{"formula": "amorphous Ga2O3 (a-Ga2O3)", "case": "O atom (bonded to 3 Ga; 2.59 Å from the defect) at interstitial H (charge -1; as H on metal; nearest metals Ga at 1.6 Å, Ga at 2.5 Å, Ga at 2.6 Å, Ga at 2.8 Å and Ga at 3.7 Å)", "xc": "LAK on r2SCAN geometries", "remark": "such values missed their lab check; a learned potential made the glass; usually not the lowest form at this charge; includes a lasting rearrangement of the glass", "nuclear quadrupole coupling constant C_Q of ¹⁷O [MHz]": 4.90}
{"formula": "amorphous Ga-Zn oxide (Ga:Zn = 1:2)", "case": "Zn atom (bonded to 4 O; to 5 O without the defect; 3.00 Å from the defect) at an O vacancy holding two H (charge 0; as two H on metals; the missing O was bonded to 1 Ga and 3 Zn; nearest metals Zn at 1.6 Å, Ga at 1.9 Å, Zn at 1.9 Å, Zn at 3.0 Å and Zn at 3.2 Å)", "xc": "r²SCAN", "remark": "such values missed their lab check; a learned potential made the glass; the sign means little, as η is near 1", "⁶⁷Zn quadrupole coupling constant (C_Q) [MHz]": -22.7, "electric-field-gradient (EFG) asymmetry η": 0.95}
{"formula": "B in place of one Co atom 0.2 Å below the Al/Co-terminated CoAl(110) surface", "xc": "RPBE on rescaled rev-vdW-DF2 geometries", "remark": "the same calculation in rev-vdW-DF2 missed its lab check on pure metals; reference state: run without spin, though it may be magnetic", "E_seg (vs. equivalent site 4.1 Å deep, negative when this site is preferred) [eV]": -1.29}
{"formula": "reaction 1/2 [Cu(iPr-amd)]2(g) + 3/2 [AlCl3]2(g) + 11/2 H2(g) → CuAl2(s) + AlH2(iPr-amd)(g) + 9 HCl(g)", "case": "iPr-amd: N,N'-diisopropylacetamidinate", "xc": "rev-vdW-DF2", "remark": "this method missed its lab check, putting depositions too far uphill", "E_elec(products) − E_elec(reactants) [eV]": 9.24, "free energy of reaction, ΔG_r, at 200 °C and a partial pressure of 1 bar for each gas [eV]": 7.08, "free energy of reaction, ΔG_r, at 300 °C and a partial pressure of 1 bar for each gas [eV]": 6.64, "free energy of reaction, ΔG_r, at 400 °C and a partial pressure of 1 bar for each gas [eV]": 6.21}
{"formula": "Ge(SiH3)(OH)2–SiH3 + H3O⁺(aq) (Ge–Si acid hydrolysis, SiGe cluster model)", "case": "3 further explicit waters, etchant at 1 mol/L, an alternative to the lowest path found, dissociative path", "xc": "ωB97M-V/C-PCM//B3LYP-D4", "remark": "this method missed its lab check; rough, as a constrained structure stands in for a saddle; probably too high, as the hydronium must stay beside the bond; ωB97M-V's barriers for Ge and SiGe are far above those from measured etch rates", "maximum Gibbs energy rise from the reactants or any minimum to a later transition state at 25 °C [kJ mol⁻¹]": 203.7}
{"formula": "second intermediate in the aqueous cleavage of the Si-Si bond of SiH(GeH3)(SiH3)-SiH3 (a cluster model of SiGe) by F⁻", "case": "3 further explicit waters, etchant at 1 mol/L, associative path; at this point: with the bond broken and a new group on the center", "xc": "ωB97M-V/SMD//B3LYP-D4", "central Si atomic charge (IAO) [e]": 0.76, "leaving-silicon IAO charge [e]": -0.29, "Si–F Wiberg index for the newly created bond": 0.52}
{"formula": "the reaction cyclo[CH2CH2CH2CH2CH2]* → cyclo[CH2CH2CH2CH2CH]* + H* on Si-terminated Mo3Si(110)", "xc": "optB88-vdW//rev-vdW-DF2", "remark": "not checked against measurements", "surface reaction energy ΔE, each adsorbate in its own cell [eV]": 0.22}
{"formula": "pristine p(2×2)-reconstructed Si(100) with buckled dimers", "case": "O atom (in ClMoO2; bonded to Mo) of the adsorbed product of the step MoO2Cl2 → MoO2Cl* + Cl*, coverage 0.85 per nm²", "xc": "PBEsol ΔSCF on r2SCAN+rVV10 geometries", "remark": "its lab check passed, but had no case like this; the product may have lower forms; less sure, as electrons probably drifted into a level that the hole pulls down", "O 1s XPS binding energy referred to the vacuum level of the surface before adsorption and calibrated to a single measured peak [eV]": 535.79}
{"formula": "amorphous phase of In-Ga-Zn-O with 3:1:2 cation stoichiometry", "case": "Ga atom (neighbours O at 1.89, 1.92, 1.95, 2.00 and 2.11 Å; nearest metal Zn at 2.81 Å; 4.25 Å from the defect) at interstitial H (charge 0; as H on metal; nearest metals Zn at 1.7 Å, Zn at 1.9 Å, Zn at 2.7 Å, In at 3.0 Å and Zn at 3.1 Å)", "xc": "r²SCAN", "remark": "a learned potential made the glass; the structure isn't a minimum in HSE06; this method's Ga and In couplings were 30 to 70% too small in two measured radicals; the isotropic part lacks core polarization; this form is never the stable one in HSE06", "a_iso for ⁶⁹Ga [MHz]": 31.3, "gallium-69 principal hyperfine value of least magnitude [MHz]": 27.7, "⁶⁹Ga HFC tensor principal value of intermediate magnitude [MHz]": 28.9, "largest-magnitude principal value of the ⁶⁹Ga hyperfine tensor [MHz]": 37.4}
{"formula": "a-Al2O3 slab with 7.2 surface OH per nm²", "case": "WF6 adsorbed on a full inhibitor layer of acetic acid (bound by AcOH + OH* → C2H3O2* + H2O; 5.4 per nm²), less one molecule per cell,, 1.11 nm² cell, gas at 10 Pa", "xc": "transition-state theory on ωB97M-V//r2SCAN+rVV10", "remark": "not checked against measurements; one patch of a glass that a learned potential made; the reference layer relaxed to a lower form; the slab has a lower form; with estimated vibrations", "log₁₀ of the equilibrium fractional surface coverage of the undissociated molecule at 400 °C, reactions excluded": -8.3}
{"formula": "D513 Ni2Al3(11-20) with a flat, clean surface", "case": "primitive surface cell", "xc": "r²SCAN", "Δd_12/d_12 [%]": -1.4}
{"formula": "amorphous GaZnO_x (Ga/Zn = 1/5)", "case": "Zn atom (bonded to 4 O; 3.57 Å from the defect) at interstitial H (charge -1; as H on metal; nearest metals Zn at 1.7 Å, Zn at 2.0 Å, Zn at 2.2 Å, Zn at 3.0 Å and Ga at 3.2 Å)", "xc": "r²SCAN", "remark": "not checked against measurements; a learned potential made the glass; usually not the lowest form at this charge; without the cell's charged background, about 0.2 eV higher per unit of positive charge; with the core hole its sign may differ", "initial-state Zn 1s core-level shift (CLS) from the mean Zn binding energy in the defect-free film [eV]": -0.20, "initial-state Zn 1s core-level shift (CLS) from the same atom's binding energy in the pristine structure [eV]": -0.05}
{"formula": "gaseous PdCp(NH2)", "case": "name: amido(cyclopentadienyl)palladium", "xc": "PBE0-D3(BJ)//ωB97X-D3(BJ)", "remark": "not checked against measurements", "vertical ionization energy [eV]": 7.36, "ionization energy (adiabatic) [eV]": 6.99, "vertical first electron affinity [eV]": 0.90, "adiabatic electron affinity including structural rearrangement of the anion [eV]": 1.57}
{"formula": "dissociative electron capture by gaseous TaOI to give TaI⁻ and atomic oxygen", "xc": "B2GP-PLYP-D3(BJ)//ωB97X-D3(BJ)", "remark": "not checked against measurements; a ground state's spin is unsure", "E_th (thermochemical, 0 K) [eV]": 6.76}
{"formula": "the gas-phase dissociative electron attachment e⁻ + guan → (CH3)2NC(N)NCH(CH3)2 + iPr⁻", "case": "parent molecule: the neutral radical of the N,N'-diisopropyl-2-dimethylamidoguanidinato ligand", "xc": "PBE0-D3(BJ)//ωB97X-D3(BJ)", "remark": "not checked against measurements", "E_th (thermochemical, 0 K) [eV]": 3.35}
{"formula": "CO2 adsorbed on amorphous HfO2 with 6.7 OH per nm²", "case": "coverage 0.84 per nm², intact", "xc": "r2SCAN+rVV10", "remark": "one small patch, and a learned potential made the glass; at best metastable, as a reacted form is lower in r2SCAN+rVV10", "substrate deformation energy E_def,sub [eV]": 0.01, "E_def(adsorbate) [eV]": 0.01, "adsorbate-slab interaction energy, excluding deformation energies [eV]": -0.51, "nonlocal vdW term of the adsorption energy [eV]": -0.20, "change in zero-point vibrational energy on adsorption [eV]": 0.02, "highest harmonic ν̃ of the adsorbate [1/cm]": 2400}